Calculated properties

Calculations on the gas-phase dissociation InCl(NEt2) → In(NEt2) + Cl with ωB97M-V//ωB97X-D3(BJ) (remark: not checked against measurements) yield a bond dissociation energy at 0 K of 2.47 eV. With r2SCAN+rVV10, we obtain for one Zn atom on free-standing monolayer h-BN with a 21.8° tilt boundary of pentagons and heptagons, with N-N bonds (at the transition state for passing through) a deformation energy of the sheet of 7.54 eV. With HSE06 on r2SCAN geometries, we obtain for a Ga atom (bonded to 5 O; 3.00 Å from the defect) at interstitial H (charge -1; as H on metal; nearest metals Zn at 1.7 Å, In at 2.1 Å, Zn at 2.9 Å, Ga at 3.0 Å and In at 3.2 Å) in amorphous InGaZnO4 (remark: such values missed their lab check; a learned potential made the glass; usually not the lowest form at this charge; includes a lasting rearrangement of the glass) a quadrupole coupling C_Q of ⁷¹Ga of 8.1 MHz. Calculations on the gas-phase reaction TiEt → Ti + Et with CCSD(T)//PBE0-D3(BJ) (remark: a ground state's spin is unsure) yield a bond dissociation enthalpy at 298 K of 172.6 kJ/mol. Calculations on the reaction O-H* + AlMe2(OiPr) → O-AlMe(OiPr)* + CH4 (AlMe2(OiPr) = isopropoxodimethylaluminium) at a full inhibitor layer of acetic acid (bound by AcOH + OH* → C2H3O2* + H2O; 3.4 per nm²) on a-SiO$_2$ with a surface OH coverage of 4.1 per nm² (1.45 nm² periodic slab model) with optB88-vdW//r2SCAN+rVV10 (remark: not checked against measurements; an unconfirmed saddle; one patch of a glass that a learned potential made; the slab has a lower form) yield a transition-state energy (relative to the separated reactants) of -0.33 eV, an activation barrier (from the adsorbed state) of 1.20 eV and a shift of the transition-state energy by the inhibitor (inhibited less uninhibited surface, each at its best site) of 0.81 eV. Calculations on the nearest metal to an H on metal at an O vacancy holding one H (charge +1) in amorphous Ga-Zn-O with Ga:Zn = 2:1 with LAK ΔSCF on r2SCAN geometries (remark: not checked against measurements; a learned potential made the glass; some sites include a lasting rearrangement of the glass) yield a scatter (1σ) of the core-level Ga 2p binding-energy shift (over 6 sites where that is Ga) of 0.48 eV. With r2SCAN+rVV10, we obtain for an unsupported (001) nanosheet comprising 6 cationic layers of t-HfO$_2$ (P42/nmc) (Miller indices referred to a 3.6 × 3.6 × 5.2 Å cell, 1 NH$_3$ adsorbed per 25 Å² surface cell on each side) (remark: not checked against measurements; the film left that phase as it relaxed, and what it became depends on the search) an excess stress per face along the cell's 5.04 Å edge (positive if tensile) of -8.30 N/m, an excess stress per face perpendicular to the cell's 5.04 Å edge (positive if tensile) of -4.08 N/m and a magnitude of the shear excess stress per face along the cell's 5.04 Å edge of 1.53 N/m. Calculations on HCl-adsorbed bixbyite Y$_2$O$_3$(111) (6.2 HCl/nm², initially bare) (in-plane supercell area: 1.94 nm2) with r2SCAN+rVV10 (remark: a rebuilt layer, which a real surface needn't reach) yield a mean Bader charge (added Cl bonded to 3 Y) of -0.78 e and a mean Cl-Y bond length (added Cl bonded to 3 Y) of 2.842 Å. With rev-vdW-DF2, we obtain for Si$_2$H$_6$ on Mo(110) with 5.3 preadsorbed Cl atoms per nm² (periodic surface cell of 1.12 square nanometres) (remark: this method missed its lab check on clean surfaces; an adsorbate has partly split; it may split as it lands) an adsorption energy (negative if bound) of -2.67 eV. With a collision-limit estimate on r2SCAN-D4//PBE0-D3(BJ), we obtain for the gas-phase reaction SiPh4 → SiPh3 + Ph (remark: not checked against measurements) a log10 of an upper bound on the high-pressure rate constant in s⁻¹ (200 °C) of -21.3, a log10 of an upper bound on the high-pressure rate constant in s⁻¹ (300 °C) of -13.9 and a log10 of an upper bound on the high-pressure rate constant in s⁻¹ (400 °C) of -8.8. Calculations on Al-site Bi impurity at the edge dislocation (b = 1/2⟨110⟩) in aluminum (Fm-3m, No. 225) (Burgers vector b = 1/2⟨110⟩, ξ = ⟨112⟩, glide on (111), linear defect density of 1 per 9.8 Å) with RPBE on PBEsol geometries (remark: the same calculation in r2SCAN missed its lab check) yield a binding energy to the dislocation (positive if they attract) of 0.87 eV. Calculations on an In atom (with a share of the trapped electrons; neighbours O at 2.08, 2.13 and 2.17 Å; nearest metal In at 2.84 Å; 1.72 Å from the defect) at an O vacancy (charge 0; the missing O was bonded to 2 In and 2 Zn; nearest metals In at 1.7 Å, In at 2.2 Å, Zn at 2.2 Å, Zn at 2.6 Å and In at 3.4 Å) in amorphous indium gallium zinc oxide with an atomic ratio of In:Ga:Zn = 4:2:3 with r2SCAN meta-GGA (remark: such values missed their lab check, which had only other elements; a learned potential made the glass) yield a quadrupole coupling C_Q of ¹¹⁵In of -204 MHz and a field-gradient asymmetry η of 0.55. Calculations on hydrogen loss from adsorbed CH$_3$N (CH$_3$N* → CH$_2$N* + H*) on the Mo/Si-terminated (110) slab of tetragonal MoSi$_2$ with r2SCAN+rVV10//rev-vdW-DF2 (remark: the same calculation in rev-vdW-DF2 missed its lab check) yield an activation barrier from the adsorbed reactant of 0.84 eV. With r2SCAN+rVV10, we obtain for interstitial chlorine in 1T-hafnium disulfide (remark: the guest may have taken a host atom's site) a Bader charge of the Cl atom (defect charge +1) of -0.68 e. With harmonic transition-state theory on r2SCAN+rVV10//rev-vdW-DF2, we obtain for *COH → *OH + *C on RhSi(011) (MnP type, Si-terminated, cell axes b < a < c) (remark: the same calculation in rev-vdW-DF2 missed its lab check on barriers) a log10 of the forward rate constant in s⁻¹ (200 °C) of 3.1, a log10 of the forward rate constant in s⁻¹ (300 °C) of 4.7, a log10 of the forward rate constant in s⁻¹ (400 °C) of 5.9 and a log10 of the backward rate constant in s⁻¹ (300 °C, per site at unit coverages) of -5.1. With HSE06 (partly with r2SCAN force constants) + T-matrix and Boltzmann transport, we obtain for Au on Zn's site in wurtzite ZnO (P63mc) (charge -1, Au relaxed off the site, no free-carrier scattering, 1e20 defects/cm³) (remark: the same calculation in r2SCAN missed its lab check on dopants that give free carriers; the defect's scattering is probably a little low) a lattice thermal conductivity at 300 K (perpendicular to c) of 24.8 W/(m K) and a lattice thermal conductivity at 300 K (along c) of 27.7 W/(m K). Calculations on V_O near the a-HfO$_2$/1L-WSe$_2$ interface (1.5 Å inside amorphous HfO$_2$ from interface 2, site coordinated by 3 Hf, Fermi level at the valence band maximum of single-layer WSe$_2$, relative to O$_2$ molecules) with HSE06+D3(BJ) (remark: one site in one model; not checked against measurements) yield a formation energy (charge +1) of 4.77 eV and a formation energy (charge 0) of 6.59 eV. With B2GP-PLYP-D3(BJ)//ωB97X-D3(BJ), we obtain for ion-pair production in the gas phase (e + WBr5 → WBr4⁺ + Br⁻ + e) (remark: not checked against measurements) a thermochemical threshold energy at 0 K of 6.63 eV. Calculations on AlB2-type magnesium diboride (P6/mmm, No. 191) (structure optimized with r2SCAN) with PBEsol + Boltzmann transport with a constant mean free path (remark: the same calculation in r2SCAN missed its lab check) yield an apparent carrier density from the size of the mean Hall coefficient at 295 K of 6.86 ×10²² cm⁻³ and a Hall mobility at 295 K per nm of mean free path of 1.01 cm²/(V s). With HISS, we obtain for oxygen-site carbon in monoclinic gallium oxide (O site with 3 Ga ligands, mean bond length 1.87 Å, net spin moment 1 μB when the charge is +5 and 0 μB when it is +4) (remark: it has rearranged away from the named sites; the same atoms are lower as another defect; an unsure charge correction; one vibration describes it poorly; such barriers missed their lab check, and real ones can be far lower) a classical capture barrier from the configuration-coordinate curves (electron capture at charge +5) of 1.83 eV and a Marcus capture barrier (electron capture at charge +5) of 0.56 eV. Calculations on the RuO$_4$* → RuO$_3$* + O* step on ruthenium/silicon-terminated CsCl-type RuSi(110) with harmonic transition-state theory on optB88-vdW//rev-vdW-DF2 (remark: the same calculation in rev-vdW-DF2 missed its lab check on barriers; the surface itself rearranges; a reactant or product has no intact minimum) yield a log10 of the forward rate constant in s⁻¹ (200 °C) of 2.3, a log10 of the forward rate constant in s⁻¹ (300 °C) of 4.3, a log10 of the forward rate constant in s⁻¹ (400 °C) of 5.7 and a log10 of the reaction probability per collision from the gas (300 °C) of 0.0. Calculations on a Ga atom (bonded to 4 O; 2.60 Å from the defect) at an O vacancy holding one H (charge +1; as H on metal; the missing O was bonded to 2 In and 1 Ga; nearest metals In at 1.9 Å, In at 2.1 Å, Ga at 2.6 Å, Ga at 3.1 Å and Ga at 3.3 Å) in amorphous In-Ga-O with In:Ga = 2:1 with r2SCAN meta-GGA (remark: such values missed their lab check; a learned potential made the glass) yield a quadrupole coupling C_Q of ⁷¹Ga of -19.2 MHz and a field-gradient asymmetry η of 0.12. With r2SCAN+rVV10, we obtain for one Ar atom in amorphous Si$_{40}$O$_{70}$ cell representing SiOₓ at x = 1.75 (single-cell bottleneck in a ring containing 7 silicon and 7 oxygen atoms, center-to-nearest-atom distance 1.96 Å in the pristine glass, closest approach 2.60 Å between Ar and O, evaluated at the transition state) (remark: the glass is a bond-switching model) a Bader charge of Ar of 0.00 e, a largest displacement of an atom of the glass of 0.66 Å and a strain energy of the glass of 0.70 eV. With HSE06 on r2SCAN geometries, we obtain for a Zn atom (bonded to 4 O; 3.73 Å from the defect) at interstitial H (charge -1; as a hydroxyl; nearest metals In at 2.6 Å, In at 2.6 Å, In at 2.6 Å, In at 2.7 Å and In at 3.4 Å) in amorphous indium gallium zinc oxide with an atomic ratio of In:Ga:Zn = 10:1:1 (remark: such values missed their lab check; a learned potential made the glass; it may ionize in a larger cell; metals trap two of the electrons, and in HSE06 such forms are almost never as stable as charge +1; the sign means little, as η is near 1) a quadrupole coupling C_Q of ⁶⁷Zn of -21.1 MHz. With transition-state theory on r2SCAN+rVV10, we obtain for H2 adsorbed on amorphous Si3N4 with 4.3 NH2 and 4.3 NH per nm², carrying the product of Mo(CO)6 → Mo(CO)5* + CO (10 Pa gas pressure, 1.16 nm² cell) (remark: not checked against measurements; one patch of a glass that a learned potential made; the slab has a lower form) a log10 of the equilibrium fractional coverage by the intact molecule, ignoring reactions (250 °C) of -7.6. Calculations on gas-phase YCl$_2$ fragmenting into YCl and atomic chlorine with B2GP-PLYP-D3(BJ)//ωB97X-D3(BJ) (remark: not checked against measurements) yield a bond dissociation energy at 0 K of 4.94 eV. Calculations on adsorbed F atoms on γ-TiAl(110) with Al termination (periodic surface cell of 1.37 square nanometres) with RPBE//rev-vdW-DF2 (remark: not checked against measurements; the surface itself rearranges; lies above a mixture of thinner and denser layers in rev-vdW-DF2) yield a mean formation energy per adsorbate (6.6 per nm², against F2(g)) of -4.08 eV, a mean formation energy per adsorbate (8.8 per nm², against F2(g)) of -4.00 eV, a mean formation energy per adsorbate (13.1 per nm², against F2(g)) of -4.05 eV, a mean formation energy per adsorbate (15.3 per nm², against F2(g)) of -4.02 eV and a mean formation energy per adsorbate (17.5 per nm², against F2(g)) of -4.04 eV. With B2GP-PLYP-D3(BJ)//ωB97X-D3(BJ), we obtain for the CHI$_2$⁻ + H dissociation channel of electron attachment to an isolated CH$_2$I$_2$ molecule (remark: not checked against measurements) a thermochemical threshold energy at 0 K of 2.18 eV. Calculations on zirconium-site titanium in monoclinic zirconia (P2$_1$/c, No. 14) (charge +2, spin 1, about C1 symmetry, nucleus: Zr with 7 O at 2.02 to 2.33 Å, 2.33 Å from the atom with the most spin) with DD-PBE0 on HSE06 geometries (remark: a lower, rearranged state exists) yield a net spin on the atom (in its Voronoi cell) of -0.020 electrons. With ωB97M(2) with measured sublimation enthalpies and rev-vdW-DF2's formation energy of the solid, we obtain for the reaction 3 RhCp(CO)2(g) + 4 SiH3N(CH3)2(g) → Rh3Si4(s) + 3 CpH(g) + 4 CH3NCH2(g) + 6 CO(g) + 13/2 H2(g) (remark: the same calculation in ωB97M-V missed its lab check) a reaction enthalpy at 298 K of 3.13 eV. With PBEsol + Boltzmann transport, we obtain for thin melt-quenched TiN liner on MnP-type PdSi(010) (surface cell of 137 Å², layer of 44 atoms/nm², ensemble average over 2 samples) (remark: the same calculation in r2SCAN missed its lab check on pure metals; a learned potential made the layer; so thin a layer can crystallize, which makes the result depend on the cell; a lower electronic state was found but not used) a diffuseness 1 - p of electron scattering (share of drift momentum lost, 0 if specular) of 0.909, an added resistivity times thickness per surface of a thick film (averaged over current directions) of 21.27 μΩ cm nm, an added resistivity times thickness per surface of a thick film (current along [100]) of 15.60 μΩ cm nm and an added resistivity times thickness per surface of a thick film (current along [001]) of 26.97 μΩ cm nm. With ωB97M-V//ωB97X-D3(BJ), we obtain for the gas-phase dissociation GeH(SiH3) → Ge(SiH3) + H (remark: not checked against measurements) a bond dissociation energy at 0 K of 2.88 eV.